Calculated properties

When SrI2 (strontium iodide) in Fm-3m, cubic is calculated with r²SCAN+rVV10, the net magnetization is 0.00 μ_B/atom. We ran HSE06 on ScCrO2(OH)2 in Cc, monoclinic and found that its computed band gap is 4.47 eV. We ran r²SCAN+rVV10 on LaI9 in R-3c, rhombohedral and found that its D_calc is 4.44 g/cm3 and its cohesive energy E_c is 2.31 eV/atom. When K2MgSiSe4 in I-42m, tetragonal is calculated with derived from G0W0 with the Bethe-Salpeter equation (from r²SCAN), the computed absolute deviation of the optical gap from 4.4 eV is 0.31 eV. We ran r2SCAN on LiMoO2 in C2/m, monoclinic and found that its D_calc is 6.14 g/cm3, its E_compound − E_competing phases is -9 meV per atom, its cohesive energy E_c is 5.31 eV/atom and its Fermi-level density of states is 0.11 per eV per atom. When NaCaAl4 in Pmma, orthorhombic is calculated with r2SCAN, the E_f is -0.17 eV/atom. When NaCdF3 in R3c is calculated with r2SCAN, the D_calc is 4.50 g/cm3, the E_compound − E_competing phases is 20 meV per atom and the cohesive energy E_c is 3.61 eV/atom. We ran PBE on Y2TiVO6 in P21/c and found that its computed band gap is 0.30 eV.